First-principles data

Boltzmann equation in r2SCAN run on half-Heusler ZrNiGe (space group F-43m), temperature: 300 finished: directionally averaged lattice contribution to the thermal conductivity at 300 K (DFT, r2SCAN) = 20.5 W/mK, r2SCAN BTE phonon thermal conductivity κph in the direction of poorest heat conduction at 300 K = 20.52 W/mK, ratio of κL in the most conductive direction to that in the least conductive at 300 K (Boltzmann transport, r²SCAN) = 1.00, average phonon broadening relative to mode frequency at 300 K from the BTE with the r2SCAN functional = 0.43 %, fractional contribution of intermode tunnelling to κph at T = 300 K from the phonon Boltzmann equation in r2SCAN = 0.37 %
r2SCAN+rVV10 run on Sc4Se3S2 (space group #12) finished: net magnetic moment μ = 0.00 Bohr magnetons per atom
r2SCAN meta-GGA run on LiBr (space group #194) finished: formation energy per atom = -1.73 eV per atom [experiment: LiBr (cubic, Fm-3m): formation enthalpy = -350 kJ/mol, or -1.81 eV/atom]
PBEsol-1/2 run on LiGaO2 (space group Cm) finished: direct–fundamental bandgap difference ΔEg (PBEsol-1/2) = 0.00 eV
r2SCAN+U run on NiPt3O6 (space group #65) finished: net magnetic moment μ = 0.00 Bohr magnetons per atom
r2SCAN+U with the gap of HSE06, with independent particles run on Cu2TaNbO6 (space group #5) finished: extinction coefficient k of the film at 193 nm = 1.12, film refractive index at 193 nm = 2.18
r2SCAN meta-GGA run on Li6SnGeSb6Te14 (space group R3) finished: modulus of elasticity in shear = 18 GPa, Young's modulus = 43 GPa
r2SCAN+rVV10 run on Lu2ZrS5 (space group #12) finished: formation energy per atom = -2.10 eV per atom
r2SCAN meta-GGA run on Rb4Pd (space group P-3m1) finished: formation energy per atom = 0.07 eV per atom
r2SCAN meta-GGA run on Bi2ZrO4Cl2 (space group I4/mmm) finished: modulus of elasticity in shear = 36 GPa, Young's modulus = 89 GPa
HSE06 hybrid DFT run on ZrNb3O6 (space group #182) finished: calculated energy band gap = 0.00 eV
QSGW with the vertex run on 3C-SiC (space group #216) finished: Eg (QSGW with vertex corrections) = 2.80 eV, minimum direct band gap from QSGW with vertex corrections = 6.12 eV [experiment: band gap = 2.2 eV (3C, bulk), smallest direct gap = 6.0 eV (cubic, 300 K)]
r2SCAN+rVV10 run on Cs2HgGeTe4 (space group #70) finished: average volume per atom = 41.9 Å^3/atom
r2SCANh run on SrTeO3 (space group #60) finished: calculated energy band gap = 4.43 eV
HSEsol run on IrSiTe (space group #14) finished: ε_inf = 14.77, frequency of the lowest Γ-point optical mode = 96 1/cm, max. Gamma-point phonon frequency (incl. LO/TO splitting) = 494 1/cm
r2SCAN meta-GGA run on Pd2Ga (space group Pnma), (013) surface finished: surface energy γ = 1.43 J/m2